Ta2Se in P4/nmm (uniaxially strained by +2.4% along [100]) was studied in HSE06+D3(BJ), where its average DOS within approximately ±0.2 eV of the Fermi level equals 0.390 states/eV per atom, its energy relative to the unstrained structure equals 6.274 meV/atom and its applied uniaxial stress (σ > 0 for tension) equals 4.468 GPa. ordered In0.5Al0.5Te in Cm was studied in PET-OMat-S (machine-learned potential), where its atomic volume equals 33 Å³/atom. Y3Zn2Ga in P-3m1 was studied in BEEF-vdW, where its atomic volume equals 23 Å³/atom. Within rev-vdW-DF2, beryllium telluride (BeTe) in P4/nmm is found to have an atomic volume of 23 Å³/atom. Within PBEsol, Rb2AgRhF6 in Fm-3m is found to have a softest optical mode frequency at q = 0 (negative if unstable) of -27.60 cm⁻¹. ordered In0.5Al0.5N in Pmc2_1 was studied in SevenNet-0 (machine-learned potential), where its atomic volume equals 13 Å³/atom. ordered PbBrI0.25Cl0.75 in Cm was studied in LDA (remark: doubtful: it includes the strain energy of another functional's geometry), where its ΔHf equals -1.2 eV atom⁻¹. Within MACE-MPA-0 (machine-learned potential), FeCo2In4 in I4/mmm is found to have an atomic volume of 17 Å³/atom.